formula & symmetry & system & method & conduction band minimum below the vacuum level [eV] \\
\hline
In2Ga2N3As & P3m1 & (11-20) surface, 8.9 Å film & HSE06 & 4.45 \\
(001) SnSrF$_6$ surface & Fm-3m, no. 225 & t$_{film}$ = 4.4 Å & r2SCAN+D3(BJ) & 2.63 \\
(11-20) InBaLiCl$_6$ surface & P312, no. 149 & t$_{film}$ = 9.9 Å & r2SCAN+SOC & 3.83 \\
Sc3GaAlN5 & Imm2 & (010) surface, 6.6 Å film & r2SCAN & 2.88 \\
PbBi2S4 & R-3m & sheet, 1 layer & r2SCAN+rVV10 & 5.20 \\
InGa3Al2P6 & C2 & (100) surface, 17.6 Å film & PBEsol+D3(BJ) & 4.29 \\
CaS$_2$O$_6$ & - & isolated sheet & MS1 & 1.95 \\
(100) SnCdK$_2$S$_4$ surface & I-42m, no. 121 & t$_{film}$ = 15.4 Å & MVS & 3.18 \\
Ga3Al2P4Sb & Imm2 & (010) surface, 4.0 Å film & r2SCAN & 3.64 \\
ordered Ba$_{0.5}$Ca$_{0.5}$O (010) & Pnma, No. 62 & 5.5 Å film & HSE06 & 0.89 \\
(001) ScLuO$_3$ surface & Pnma, no. 62 & t$_{film}$ = 10.6 Å & r2SCAN+rVV10 & 2.07 \\
Ra2GeO4 & I4/mmm & (001) surface, 20.0 Å film & HSE06 & 0.66 \\
SnAu2F8 & - & sheet & HSE12s & 7.18 \\
(010) SnGeSeTe surface & Cc, no. 9 & t$_{film}$ = 4.2 Å & LDA & 4.08 \\
(11-20) PbLaSbO$_6$ surface & P312, no. 149 & t$_{film}$ = 8.2 Å & HSE06 & 4.67 \\
(100) AlIn$_4$P$_2$Sb$_3$ surface & C2, no. 5 & t$_{film}$ = 19.5 Å & PBEsol & 3.55 \\